Formula & Case & Functional & Remark & Mo 3d5/2 core-electron binding energy (CEBE) from EF on a scale anchored to one measured line [eV] & Mo 3d5/2 binding energy shift relative to the substrate peak [eV] \\
\hline
Mo(110) surface with a 1/2 ML (2×1) oxygen overlayer in threefold sites & surface Mo atom (bonded to O and 10 Mo, and to F of the adsorbate; 1.1 Å below the adsorbate-free surface's top heavy atom; one of 2 alike) beside adsorbed atomic F, 0.89 nm⁻² coverage & PBEsol ΔSCF on r2SCAN+rVV10 geometries & its lab check passed, but had no case like this & 228.09 & 0.20 \\